{"compound": "ZnInGa₃", "space_group": "No. 107", "method": "DFT-r2SCAN", "L* (CIELAB colour)": 93, "CIELAB a*": 1, "CIE 1976 b* coordinate": -1, "C* (CIELAB color)": 1}
{"compound": "Sn5Te4S", "space_group": "I4/mmm", "method": "r²SCAN+rVV10", "L* (CIELAB colour)": 87, "CIELAB a*": 1, "CIE 1976 b* coordinate": 2, "C* (CIELAB color)": 2}